ordered Hf0.5Zr0.5O2 (#65), Hf-site W; HSE06 hybrid DFT (remark: spin-orbit coupling matters here, and is left out; less sure for a partly filled d or f shell; the host's gap may be too narrow); ε(+2/+1) − E_v 3.04 eV; E_c − ε(+2/+1) 2.28 eV; ε(+1/0) − E_v 3.64 eV; donor ionization energy (+1/0) 1.68 eV; acceptor ionization energy (0/−1) 4.13 eV; E_c − ε(0/−1) 1.19 eV
monoclinic zirconium(IV) oxide (#14), Zr-site Ge, lowest-energy configuration for each charge state; HSE06 hybrid DFT (remark: not checked against measurements); ε(+1/0) − E_v 0.61 eV; d(E_T − E_V)/dp, +1/0 level -1 meV/GPa; ∂(E_CBM − ε(+1/0))/∂P -2 meV/GPa
single Ti atom adsorbed on a suspended h-BN monolayer; r2SCAN+rVV10 (remark: the electrons may not be bound; such values missed their lab check); acceptor ionization energy (0/−1) 5.35 eV; ε(0/-1) vs. vacuum -0.69 eV
w-aluminium nitride, defect pair of a N interstitial and a N interstitial, lowest-energy configuration for each charge state; DD-r2SCAN (remark: not checked against measurements); ε(+2/+1) − E_v 2.47 eV; d(E_T − E_V)/dp, +2/+1 level 0 meV/GPa; ∂(E_CBM − ε(+2/+1))/∂P 44 meV/GPa